With HISS, we obtain for the rhombohedral Ir2CoPt (11-20) surface (space group R3m) (slab thickness = 5.4 Å) a magnetic moment per atom of 1.1 Bohr magnetons per atom.
With r2SCAN+rVV10, we obtain for the tetragonal CrNi5Zn4 (110) surface (space group P4/mmm) (slab thickness = 5.5 Å) a magnetic moment per atom of 0.4 Bohr magnetons per atom.
With PBEsol, we obtain for a (100) film of FePt2Ni8 (about 12 Å thick (on the ordered crystal's own axes), with Co for the outermost Pt) a magnetic moment per atom of 0.9 Bohr magnetons per atom.
With r2SCAN+rVV10, we obtain for the tetragonal MnBiO4 (110) surface (space group I41/amd) (slab thickness = 5.1 Å) a magnetic moment per atom of 0.3 Bohr magnetons per atom.
Calculations on the monoclinic ScCr2Te4 (001) surface (space group C2/m) (slab thickness = 18.4 Å) with LDA yield a magnetic moment per atom of 1.0 Bohr magnetons per atom.
Calculations on tetragonal Ba2CrO3F (space group P4/nmm) with HSE06 yield a magnetic moment per atom of 0.4 Bohr magnetons per atom.
Calculations on tetragonal Fe2CuAl2Ga (space group I4/mmm) with PBEsol yield a magnetic moment per atom of 0.0 Bohr magnetons per atom.
With HSE06, we obtain for the D019 Fe3Ga (10-10) surface (space group P63/mmc) (slab thickness = 4.4 Å) a magnetic moment per atom of 2.0 Bohr magnetons per atom.
Calculations on a (100)-oriented surface of tetragonal gadolinium vanadate (GdVO4) (space group I41/amd) (slab thickness = 7.2 Å) with HSE12s yield a magnetic moment per atom of 1.2 Bohr magnetons per atom.
Calculations on the monoclinic VNbO4 (001) surface (space group P2/c) (slab thickness = 5.0 Å) with v2-sregTM yield a magnetic moment per atom of 0.3 Bohr magnetons per atom.
Calculations on the tetragonal Sc4TiIn5 (110) surface (space group P4/mmm) (slab thickness = 4.4 Å) with HSE06 yield a magnetic moment per atom of 0.1 Bohr magnetons per atom.
Calculations on trigonal MoZnInF6 (space group P312) with PBEsol yield a magnetic moment per atom of 0.3 Bohr magnetons per atom.
Calculations on a (100)-oriented surface of tetragonal potassium manganese chloride (KMnCl3) (space group P4/mbm) (slab thickness = 3.4 Å) with HSE06+SOC (remark: not the ground state) yield a magnetic moment per atom of 1.0 Bohr magnetons per atom.
With HSE06, we obtain for the rhombohedral FeCo3 (11-20) surface (space group R-3m) (slab thickness = 3.7 Å) a magnetic moment per atom of 2.3 Bohr magnetons per atom.
Calculations on Ru2IrCo4 (space group Cm) with r²SCAN yield a magnetic moment per atom of 1.2 Bohr magnetons per atom.
Calculations on hexagonal La3MnGaS7 (space group P63) with PBEsol (remark: not the ground state) yield a magnetic moment per atom of 0.4 Bohr magnetons per atom.